2H-aluminium nitride, neutral vacancy on the aluminum sublattice (VAl), biaxially strained by -0.5% in the (0001) plane, cell of 36 atoms; PBEsol+D3; total spin magnetic moment of the cell: 3 Bohr magnetons; largest atomic spin magnetic moment: 0.615 Bohr magnetons
K2CaC2O6 [R-3m], neutral C vacancy, 33-atom cell; r²SCAN; total spin magnetic moment of the cell: 2 Bohr magnetons; largest atomic spin magnetic moment: 0.761 Bohr magnetons
alpha-trisilicon tetranitride [#159], neutral vacancy on the nitrogen sublattice (VN) (site 2 of 4), supercell size: 28 atoms; r²SCAN; total spin magnetic moment of the cell: 1 Bohr magnetons; largest atomic spin magnetic moment: 0.112 Bohr magnetons
tetragonal scheelite bismuth vanadium tetraoxide [#88], hafnium on the bismuth site (Hf_Bi), 1-in-4 replacement; r²SCAN+rVV10; total spin magnetic moment of the cell: 1 Bohr magnetons; largest atomic spin magnetic moment: 0.671 Bohr magnetons
TiSiO4 [P-6m2], Al substituting for Si, 1 in 6; r²SCAN+D3(BJ) (remark: doubtful); total spin magnetic moment of the cell: 1 Bohr magnetons
monoclinic copper(I) chromite (CuCrO2) [#12], neutral chromium-on-copper antisite (CrCu), supercell size: 32 atoms; PBEsol; total spin magnetic moment of the cell: 4.999 Bohr magnetons; largest atomic spin magnetic moment: 3.685 Bohr magnetons
InGa3Se2S2 [P3m1], Cl substituting for Se (site 2 of 2), 1 in 8; PBE+D3(BJ) (remark: doubtful: the moment doesn't fit the electron count, so bands are partly filled on this k-mesh); total spin magnetic moment of the cell: 0.648 Bohr magnetons; largest atomic spin magnetic moment: 0.046 Bohr magnetons
Ba2CuO2Cl [R-3m], neutral Cl vacancy, 24-atom cell; PBE+D3; total spin magnetic moment of the cell: 1 Bohr magnetons; largest atomic spin magnetic moment: 0.013 Bohr magnetons
tetragonal ordered CsI0.5Br0.5 [#139], selenium on the bromine site (SeBr), -0.8% (001) epitaxial strain, dopant fraction 1/8; PBE+D3; total spin magnetic moment of the cell: 1 Bohr magnetons; largest atomic spin magnetic moment: 0.773 Bohr magnetons
rhombohedral ordered Mg0.8Zn0.2O [#166], neutral vacancy on the zinc sublattice (VZn), supercell size: 40 atoms; PBEsol (remark: doubtful); total spin magnetic moment of the cell: 1.998 Bohr magnetons
tetragonal ordered Hf0.5Zr0.5Se2 [#119], neutral vacancy on the hafnium sublattice (VHf), supercell size: 30 atoms; LDA (remark: doubtful); total spin magnetic moment of the cell: 0.000 Bohr magnetons
rhombohedral MnLiF3 [#148], nickel on the lithium site (NiLi), 1-in-8 replacement; PBEsol; total spin magnetic moment of the cell: 1 Bohr magnetons; largest atomic spin magnetic moment: 4.521 Bohr magnetons
delafossite CuYO2 [#166], magnesium on the copper site (MgCu), 1-in-7 replacement; PBEsol; total spin magnetic moment of the cell: 0.926 Bohr magnetons; largest atomic spin magnetic moment: 0.036 Bohr magnetons
rock-salt magnesium monoxide, neutral vacancy on the magnesium sublattice (VMg), supercell size: 32 atoms; PBEsol (remark: doubtful: the moment doesn't fit the electron count, so bands are partly filled on this k-mesh); total spin magnetic moment of the cell: 1.755 Bohr magnetons; largest atomic spin magnetic moment: 0.137 Bohr magnetons
trigonal Zn2CdMg3O6 [#156], bismuth on the magnesium site (BiMg) (site 3 of 3), 1-in-9 replacement; PBE (remark: doubtful); total spin magnetic moment of the cell: 0.125 Bohr magnetons; largest atomic spin magnetic moment: 0.013 Bohr magnetons
Na2MoO4 [I41/amd], F substituting for O, 1 in 16; r²SCAN; total spin magnetic moment of the cell: 1 Bohr magnetons; largest atomic spin magnetic moment: 0.715 Bohr magnetons